Simulation summary

At the PBEsol+D3(BJ) level, K2Al2As2O in P-1 shows a calculated band gap of 1.90 eV.
At the HISS level, the YIrGe (010) surface in Pnma (6.4 Å thick) (remark: doubtful: it includes the strain energy of another functional's geometry) shows a surface energy of 1.83 J/m².
According to DFT-LDA, the Nb4B2SnS (11-20) surface in P-6m2 (8.2 Å thick) has a work function of 4.02 eV.
According to r2SCAN+rVV10, the neutral fluorine vacancy (6-fold site) in Rb2KMnF6 in I4/m (30 atoms/cell) has a net spin moment of the cell of 13 μB and a largest spin moment on one atom of 3.969 μB.